Computed values

With r2SCAN, we obtain for Al₂BaSe₄ (P4/nbm) an electronic contribution to the dielectric constant from r2SCAN of 4.82.